Computed values

Mo3W2Nb in C2/m, (1 0 0) surface, 19.0 Å thick film by r²SCAN => nearest-neighbor distance averaged over all atoms 2.693 Å, slab thickness between the outermost nuclei 17.31 Å, smallest interatomic separation 2.569 Å
BiBaLi in P-6m2, (11-20) surface, 9.7 Å thick film by r²SCAN => electron affinity 2.40 eV
LiBiSeTe in Pmn21, (100) surface, 8.9 Å film by optB88-vdW (remark: doubtful: it includes the strain energy of another functional's geometry) => surface energy per unit area 0.35 J/m^2
NbS2Cl2 in C2/m, free-standing 2D crystal, 2 layers thick by HSE06 => electron affinity 3.66 eV